Simulation summary

amorphous Ga2O3, O atom (neighbours Ga at 1.83 Å (which has 5 O), Ga at 1.92 Å (5 O), Ga at 1.96 Å (5 O); 2.17 Å from the defect) at an O vacancy holding one H (charge +1; as H on metal; the missing O was bonded to 3 Ga; nearest metals Ga at 1.6 Å, Ga at 2.8 Å, Ga at 3.0 Å, Ga at 3.1 Å and Ga at 3.3 Å)
functional: r²SCAN
remark: such values missed their lab check; a learned potential made the glass
quadrupole coupling C_Q of ¹⁷O: 2.50 MHz
field-gradient asymmetry η: 0.89

amorphous Ga-Zn oxide (Ga:Zn = 1:2), O atom (bonded to 2 Ga and 1 Zn at 1.89 to 2.07 Å), defect-free, quenched sample 7
functional: HSE06 on r²SCAN geometries
remark: such values missed their lab check; a learned potential made the glass
quadrupole coupling C_Q of ¹⁷O: 4.45 MHz

amorphous In-Ga oxide (In:Ga = 1:1), O atom (bonded to 3 In and 1 Ga; 3.20 Å from the defect) at an O vacancy holding two H (charge +2; as one H on metal and a hydroxyl; the missing O was bonded to 2 In and 1 Ga; nearest metals Ga at 1.8 Å, In at 2.3 Å, In at 2.9 Å, In at 3.7 Å and Ga at 3.7 Å)
functional: r²SCAN
remark: such values missed their lab check; a learned potential made the glass; the sign means little, as η is near 1
quadrupole coupling C_Q of ¹⁷O: 1.39 MHz
field-gradient asymmetry η: 0.96

amorphous In-Ga-Zn-O (In:Ga:Zn = 1:4:1), O atom (bonded to 3 Ga at 1.84 to 1.98 Å), defect-free, quenched sample 6
functional: r²SCAN
remark: such values missed their lab check; a learned potential made the glass; the sign means little, as η is near 1
quadrupole coupling C_Q of ¹⁷O: 3.82 MHz
field-gradient asymmetry η: 1

amorphous In-Ga oxide (In:Ga = 1:2), O atom (bonded to 2 In and 2 Ga at 1.87 to 2.34 Å), defect-free, quenched sample 5
functional: r²SCAN
remark: such values missed their lab check; a learned potential made the glass
quadrupole coupling C_Q of ¹⁷O: -2.74 MHz
field-gradient asymmetry η: 0.29

amorphous oxide of Ga and Zn in the atomic ratio 2:1, O atom (bonded to 1 Ga and 2 Zn; 2.92 Å from the defect) at an O vacancy holding one H (charge -1; as H on metal; the missing O was bonded to 3 Ga; nearest metals Ga at 1.2 Å, Ga at 1.8 Å, Ga at 2.8 Å, Ga at 2.9 Å and Zn at 3.5 Å)
functional: LAK on r²SCAN geometries
remark: such values missed their lab check; a learned potential made the glass; metals trap two of the electrons
quadrupole coupling C_Q of ¹⁷O: 4.01 MHz

amorphous In-Ga-Zn oxide (In:Ga:Zn = 1:2:1), O atom (bonded to 1 In and 2 Ga; 3.68 Å from the defect) at an O vacancy with one H 2.4 Å away (charge -1; as H on metal; the missing O was bonded to 3 Ga; the metals nearest to the vacant site are Ga at 1.4 Å, Zn at 2.0 Å, Ga at 2.3 Å, Zn at 3.0 Å and Ga at 3.2 Å)
functional: HSE06 on r²SCAN geometries
remark: such values missed their lab check; a learned potential made the glass; metals trap two of the electrons, and in HSE06 such forms are almost never as stable as charge +1
quadrupole coupling C_Q of ¹⁷O: 5.86 MHz

amorphous In-Ga-Zn oxide (In:Ga:Zn = 3:2:1), O atom (bonded to 2 In, 1 Ga and 1 Zn; 2.53 Å from the defect) at an O vacancy (charge +2; the missing O was bonded to 1 In, 1 Ga and 1 Zn; nearest metals Ga at 2.2 Å, In at 2.5 Å, Zn at 2.6 Å, In at 3.1 Å and Ga at 3.5 Å)
functional: r²SCAN
remark: such values missed their lab check; a learned potential made the glass
quadrupole coupling C_Q of ¹⁷O: -2.19 MHz
field-gradient asymmetry η: 0.69

amorphous oxide of In and Zn in the atomic ratio 2:1, O atom (bonded to 2 In and 1 Zn; 3.03 Å from the defect) at interstitial H (charge -1; as H on metal; nearest metals Zn at 1.6 Å, Zn at 2.4 Å, In at 2.7 Å, In at 3.3 Å and In at 3.4 Å)
functional: LAK on r²SCAN geometries
remark: such values missed their lab check; a learned potential made the glass; usually not the lowest form at this charge
quadrupole coupling C_Q of ¹⁷O: 4.74 MHz

amorphous In-Zn oxide (In:Zn = 1:3), O atom (bonded to 4 Zn at 1.92 to 2.16 Å), defect-free, quenched sample 5
functional: r²SCAN
remark: such values missed their lab check; a learned potential made the glass
quadrupole coupling C_Q of ¹⁷O: -2.80 MHz
field-gradient asymmetry η: 0.75

amorphous In-Ga-Zn-O (In:Ga:Zn = 1:3:6), O atom (bonded to 1 Ga and 3 Zn at 1.84 to 2.12 Å), defect-free, quenched sample 7
functional: r²SCAN
remark: such values missed their lab check; a learned potential made the glass
quadrupole coupling C_Q of ¹⁷O: -2.22 MHz
field-gradient asymmetry η: 0.78

amorphous oxide of Ga and Zn in the atomic ratio 1:1, O atom (bonded to 2 Ga and 1 Zn; to 2 Ga and 2 Zn without the defect; 3.58 Å from the defect) at interstitial H (charge -1; as a hydroxyl; nearest metals Zn at 2.4 Å, Zn at 2.5 Å, Ga at 2.6 Å, Zn at 2.7 Å and Ga at 2.9 Å)
functional: r²SCAN
remark: such values missed their lab check; a learned potential made the glass; metals trap two of the electrons
quadrupole coupling C_Q of ¹⁷O: 4.00 MHz
field-gradient asymmetry η: 0.70

amorphous In-Ga-Zn oxide (In:Ga:Zn = 1:3:2), O atom (bonded to 2 In and 2 Ga at 1.89 to 2.32 Å), defect-free, quenched sample 6
functional: HSE06 on r²SCAN geometries
remark: such values missed their lab check; a learned potential made the glass
quadrupole coupling C_Q of ¹⁷O: -3.04 MHz

amorphous In-Ga-Zn-O (In:Ga:Zn = 2:3:1), O atom (bonded to 1 In, 2 Ga and 1 Zn at 1.91 to 2.34 Å), defect-free, quenched sample 8
functional: r²SCAN
remark: such values missed their lab check; a learned potential made the glass; the sign means little, as η is near 1
quadrupole coupling C_Q of ¹⁷O: -1.93 MHz
field-gradient asymmetry η: 0.97

a-InGaZnO$_{4}$ model prepared by cooling at 3 K/ps, O atom (bonded to 3 In and 1 Zn; 2.76 Å from the defect) at an O vacancy with one H 2.2 Å away (charge -1; as H on metal; the missing O was bonded to 2 Ga and 1 Zn; the metals nearest to the vacant site are Ga at 1.6 Å, Ga at 1.6 Å, Zn at 2.1 Å, Ga at 3.2 Å and Zn at 3.4 Å)
functional: LAK on r²SCAN geometries
remark: such values missed their lab check; a learned potential made the glass; metals trap two of the electrons, and in HSE06 such forms are almost never as stable as charge +1
quadrupole coupling C_Q of ¹⁷O: -1.47 MHz

amorphous oxide of In and Zn in the atomic ratio 1:1, O atom (bonded to 3 In and 1 Zn; 2.63 Å from the defect) at interstitial H (charge -1; as a hydroxyl; nearest metals In at 2.5 Å, In at 2.5 Å, In at 2.7 Å, Zn at 2.8 Å and In at 2.9 Å)
functional: r²SCAN
remark: such values missed their lab check; a learned potential made the glass; it may ionize in a larger cell; metals trap two of the electrons, and in HSE06 such forms are almost never as stable as charge +1
quadrupole coupling C_Q of ¹⁷O: 2.12 MHz
field-gradient asymmetry η: 0.39

amorphous In-Ga-Zn-O (In:Ga:Zn = 2:1:2), O atom (bonded to 1 In, 1 Ga and 2 Zn; 3.36 Å from the defect) at an O vacancy holding one H (charge +1; as H on metal; the missing O was bonded to 2 In and 1 Zn; nearest metals In at 2.1 Å, Zn at 2.5 Å, Zn at 2.6 Å, In at 2.7 Å and Zn at 3.2 Å)
functional: LAK on r²SCAN geometries
remark: such values missed their lab check; a learned potential made the glass
quadrupole coupling C_Q of ¹⁷O: 1.85 MHz

amorphous In2O3, O atom (bonded to 3 In; 3.58 Å from the defect) at interstitial H (charge -1; as a hydroxyl; nearest metals In at 2.5 Å, In at 2.6 Å, In at 2.8 Å, In at 2.9 Å and In at 3.3 Å)
functional: r²SCAN
remark: such values missed their lab check; a learned potential made the glass; it may ionize in a larger cell; metals trap two of the electrons, and in HSE06 such forms are almost never as stable as charge +1
quadrupole coupling C_Q of ¹⁷O: 4.75 MHz
field-gradient asymmetry η: 0.56

amorphous oxide of In and Ga in the atomic ratio 1:5, O atom (bonded to 3 Ga; 3.95 Å from the defect) at interstitial H (charge -1; as a hydroxyl; nearest metals In at 2.5 Å, Ga at 2.6 Å, Ga at 2.6 Å, In at 3.0 Å and Ga at 3.2 Å)
functional: r²SCAN
remark: such values missed their lab check; a learned potential made the glass; metals trap two of the electrons, and in HSE06 such forms are almost never as stable as charge +1
quadrupole coupling C_Q of ¹⁷O: 4.91 MHz
field-gradient asymmetry η: 0.38

amorphous In-Ga-Zn oxide (In:Ga:Zn = 4:1:1), O atom (of a hydroxyl; neighbours Zn at 1.98 Å (which has 4 O), In at 2.17 Å (6 O); H at 0.968 Å; 0.97 Å from the defect) at interstitial H (charge -1; as a hydroxyl; nearest metals Zn at 2.4 Å, In at 2.7 Å, In at 3.1 Å, Ga at 3.1 Å and Ga at 3.2 Å)
functional: LAK on r²SCAN geometries
remark: such values missed their lab check; a learned potential made the glass; it may ionize in a larger cell; metals trap two of the electrons, and in HSE06 such forms are almost never as stable as charge +1; includes a lasting rearrangement of the glass; the sign means little, as η is near 1
quadrupole coupling C_Q of ¹⁷O: -6.76 MHz
field-gradient asymmetry η: 0.76

amorphous oxide of In and Ga in the atomic ratio 2:1, O atom (bonded to 3 In at 2.06 to 2.13 Å), defect-free, quenched sample 3
functional: HSE06 on r²SCAN geometries
remark: such values missed their lab check; a learned potential made the glass
quadrupole coupling C_Q of ¹⁷O: 5.12 MHz

amorphous In-Ga-Zn-O (In:Ga:Zn = 2:1:3), O atom (bonded to 2 In and 1 Ga; 1.63 Å from the defect) at interstitial H (charge +1; as a hydroxyl; nearest metals In at 2.5 Å, In at 2.6 Å, Ga at 2.6 Å, Zn at 2.7 Å and In at 2.7 Å)
functional: HSE06 on r²SCAN geometries
remark: such values missed their lab check; a learned potential made the glass
quadrupole coupling C_Q of ¹⁷O: -4.55 MHz

amorphous In-Ga-Zn oxide (In:Ga:Zn = 1:1:2), O atom (bonded to 2 In and 2 Zn; 2.83 Å from the defect) at an O vacancy holding one H (charge -1; as H on metal; the missing O was bonded to 1 Ga and 2 Zn; nearest metals Zn at 1.6 Å, Ga at 1.7 Å, Zn at 2.1 Å, Zn at 3.2 Å and Ga at 3.3 Å)
functional: r²SCAN
remark: such values missed their lab check; a learned potential made the glass; it may ionize in a larger cell; metals trap two of the electrons, and in HSE06 such forms are almost never as stable as charge +1
quadrupole coupling C_Q of ¹⁷O: -3.40 MHz
field-gradient asymmetry η: 0.76

amorphous In-Ga-Zn-O (In:Ga:Zn = 10:1:1), O atom (bonded to 3 In and 1 Ga; 3.45 Å from the defect) at an O vacancy with one H 2.1 Å away (charge -1; as H on metal; the missing O was bonded to 3 In and 1 Zn; the metals nearest to the vacant site are In at 1.6 Å, In at 1.8 Å, Zn at 2.4 Å, In at 2.8 Å and In at 3.5 Å)
functional: r²SCAN
remark: such values missed their lab check; a learned potential made the glass; it may ionize in a larger cell; metals trap two of the electrons, and in HSE06 such forms are almost never as stable as charge +1
quadrupole coupling C_Q of ¹⁷O: 2.88 MHz
field-gradient asymmetry η: 0.20